1. Cs2SeI6 [Fm-3m]: DFT-r2SCAN static dielectric constant ε_0 9.5